Computed values

With r2SCAN on r2SCAN+rVV10 geometries, we obtain for a free-standing (011) slab of polar orthorhombic (Pca21) HfO2 with 8 cation layers (polar axis ∥ c, surface O-to-F exchange (2 F per O) at a coverage of 2 exchanged O per 37 Å² on each face) (remark: not checked against measurements; includes the effect of the field from its faces' net charge; the bare film is only metastable) an energy change from the bare film (per O replaced by 2 F, taking up HF and giving off H2O, negative if favorable) of -2.503 eV. Calculations on a free-standing (101) slab of polar orthorhombic (Pca21) Hf0.5Zr0.5O2 with 8 cation layers (polar along c, Hf and Zr ordered in alternate layers, positive face with 3 adsorbed H2O minus 1 H⁺, negative face with 3 adsorbed H2O plus 1 H⁺, all per 37 Å²) with LDA on r2SCAN+rVV10 geometries (remark: not checked against measurements; the bare film is only metastable) yield an energy change from the bare film (per cell, taking up H2O, negative if favorable) of -11.520 eV. Calculations on a free-standing (101) film of 6 cation layers cut from polar orthorhombic (Pca21) ZrO2 (polar axis c, 1×2 cell, with 1 × (O²⁻ added on the positive face and O²⁻ taken off on the negative face) per 74 Å² cell) with HSE06 on r2SCAN+rVV10 geometries (remark: not checked against measurements; the bare film is only metastable) yield an energy change from the bare film (per pair of charges put on the faces, negative if favorable) of -0.912 eV and a change in ionisation energy from the bare film (from the bulk band edge, mean of both faces) of 0.14 eV.